DFT results

Q: What does PET-MAD-S 1.6 (machine-learned potential) give for scheelite-type RbReO₄ ((100) in-plane biaxial strain of +3%, no out-of-plane cell relaxation)?
A: The energy relative to the unstrained structure is 4.374 meV/atom and the avg. in-plane stress (+ = tension) is 1.166 GPa.

Task: estimate the PET-OMAD-S+D3(BJ) (machine-learned potential) result for monoclinic K₂Fe₂AlGaH₁₂ [C2, No. 5] ((001) plane strained biaxially by +3%).
Answer: energy relative to the unstrained structure 3.388 meV/atom and avg. in-plane stress (+ = tension) 1.996 GPa

Task: estimate the LDA result for orthorhombic Cs₃RbOI₂ [Immm, No. 71] ((001) plane strained biaxially by +1%).
Answer: energy relative to the unstrained structure 0.780 meV/atom and avg. in-plane stress (+ = tension) 0.333 GPa

Q: What does SevenNet-l3i5 (machine-learned potential) give for triclinic Zn₂Sn₂BiAsSb₂ [P1, No. 1] (under uniaxial strain of +1.2% in the [001] direction)?
A: The energy relative to the unstrained structure is 0.490 meV/atom and the uniaxial tensile stress (negative in compression) is 0.416 GPa.

Task: estimate the SevenNet-0 (machine-learned potential) result for orthorhombic CrRu₂MgZn [Pmmn, No. 59] ((100) plane strained biaxially by +2.25%).
Answer: energy relative to the unstrained structure 8.509 meV/atom and avg. in-plane stress (+ = tension) 3.773 GPa

Q: What does PET-MAD-S 1.6 (machine-learned potential) give for trigonal Mg₃Cu₂Zn₂P₄ [P-3m1, No. 164] (-2.4% strain along [11-20], no Poisson relaxation)?
A: The energy relative to the unstrained structure is 5.255 meV/atom and the uniaxial tensile stress (negative in compression) is -4.472 GPa.

Q: What does GFN1-xTB (tight binding) give for epsilon-Ti2N [P42/mnm] (-4.5% uniaxial strain along [001], other dimensions held)?
A: The energy relative to the unstrained structure is 25.73 meV/atom and the uniaxial tensile stress (negative in compression) is -16.45 GPa.

Q: What does PBEsol give for orthorhombic Sr₄PdAu₃ [Pmm2, No. 25] (+1.5% strain along [001], no Poisson relaxation)?
A: The energy relative to the unstrained structure is 1.240 meV/atom and the uniaxial tensile stress (negative in compression) is 0.997 GPa.

Task: estimate the SevenNet-l3i5 (machine-learned potential) result for monoclinic LiLu₂NbO₆ [P2₁/c, No. 14] ((010) plane strained biaxially by -0.8%).
Answer: energy relative to the unstrained structure 0.710 meV/atom and avg. in-plane stress (+ = tension) -1.177 GPa

Q: What does MACE-MPA-0 (machine-learned potential) give for orthorhombic MnCo₃Pd [Imm2, No. 44] ((010) plane strained biaxially by -1.2%)?
A: The energy relative to the unstrained structure is 0.789 meV/atom and the avg. in-plane stress (+ = tension) is -0.967 GPa.

Task: estimate the SevenNet-0 (machine-learned potential) result for tetragonal Ba₂WCuO₆ [I4/mmm, No. 139] ((001) plane strained biaxially by -1%).
Answer: energy relative to the unstrained structure 1.893 meV/atom and avg. in-plane stress (+ = tension) -2.212 GPa

Task: estimate the r2SCAN result for Cd3ZnS2Te2 [R3m] (+0.5% biaxial strain in the (0001) plane).
Answer: energy relative to the unstrained structure 0.413 meV/atom and avg. in-plane stress (+ = tension) 0.457 GPa

Q: What does PBEsol give for tetragonal PuIn₃ [P4/mmm, No. 123] ((001) in-plane biaxial strain of +2.4%, no out-of-plane cell relaxation) (remark: not the ground state; doubtful)?
A: The energy relative to the unstrained structure is 11.94 meV/atom.

Task: estimate the PBEsol result for tetragonal Ba₂CdN₂ [I4/mmm, No. 139] (under uniaxial strain of +1% in the [110] direction).
Answer: energy relative to the unstrained structure 0.506 meV/atom and uniaxial tensile stress (negative in compression) 0.768 GPa

Q: What does PET-OMat-S (machine-learned potential) give for cubic Pd₇Cd [Fm-3m, No. 225] ((110) plane strained biaxially by +2.4%)?
A: The energy relative to the unstrained structure is 11.42 meV/atom and the avg. in-plane stress (+ = tension) is 4.827 GPa.

Task: estimate the EAM (force field) result for tetragonal Ti₄CoCu₃ [I4mm, No. 107] ((001) plane strained biaxially by +1.6%).
Answer: energy relative to the unstrained structure 1.559 meV/atom and avg. in-plane stress (+ = tension) 1.045 GPa

Task: estimate the PET-OMat-S (machine-learned potential) result for tetragonal FePt₂Ni [P4/mmm, No. 123] ((001) plane strained biaxially by +1.5%).
Answer: energy relative to the unstrained structure 4.269 meV/atom and avg. in-plane stress (+ = tension) 3.219 GPa

Task: estimate the PET-MAD-S 1.6 (machine-learned potential) result for orthorhombic BaLa₂O₄ [Cmcm, No. 63] (under uniaxial strain of -0.75% in the [100] direction).
Answer: energy relative to the unstrained structure 0.457 meV/atom and uniaxial tensile stress (negative in compression) -1.120 GPa

Q: What does r2SCAN give for Sr2SiGeH12 [R-3m] (+2.4% biaxial strain in the (0001) plane)?
A: The energy relative to the unstrained structure is 2.756 meV/atom and the avg. in-plane stress (+ = tension) is 2.004 GPa.

Q: What does PBEsol give for monoclinic CuNb₁₃O₃₃ [C2/m, No. 12] ((100) plane strained biaxially by +4.5%)?
A: The energy relative to the unstrained structure is 45.89 meV/atom and the avg. in-plane stress (+ = tension) is 10.59 GPa.

Task: estimate the PET-OMAD-S (machine-learned potential) result for cubic GaSb [Pa-3, No. 205] ((111) in-plane biaxial strain of +1.6%, no out-of-plane cell relaxation).
Answer: energy relative to the unstrained structure 4.464 meV/atom and avg. in-plane stress (+ = tension) 1.640 GPa

Q: What does CHGNet 0.3.0 (machine-learned potential) give for orthorhombic Hf₄Fe₄Cu₂Rh₂AlIn₃ [Fmm2, No. 42] ((001) plane strained biaxially by -0.5%)?
A: The energy relative to the unstrained structure is 0.246 meV/atom and the avg. in-plane stress (+ = tension) is -0.506 GPa.

Task: estimate the PBEsol result for orthorhombic BaCr₂O₅ [Pmmn, No. 59] (+4.5% strain along [001], no Poisson relaxation) (remark: doubtful: two programs disagree under PBEsol).
Answer: energy relative to the unstrained structure 5.177 meV/atom

Task: estimate the PET-OMat-S (machine-learned potential) result for hexagonal HfMnC [P-62m, No. 189] ((0001) plane strained biaxially by -2.4%).
Answer: energy relative to the unstrained structure 20.54 meV/atom and avg. in-plane stress (+ = tension) -12.20 GPa